Simulation summary

Compound & Symmetry & System & Functional & Remark & Top optical phonon [cm-1] \\
\hline
LuNaS₂ & R3̄m, rhombohedral & ε_[11̄00] = +4.5%, uniaxial & DFT (PBEsol) & without LO-TO splitting & 275 \\
Ga4SbP4As & R3m & - & GFN1-xTB (tight binding) & without LO-TO splitting & 340 \\